DFT results

Crystal & Space group & Theory & Remark & ΔE_mix vs. I4/mcm PbS₂ and I4/mcm SnS₂ [meV/atom] \\
\hline
Sn3PbS8 & P422 & r2SCAN & doubtful: the cell and its end members may not have kept one structure & 0.805 \\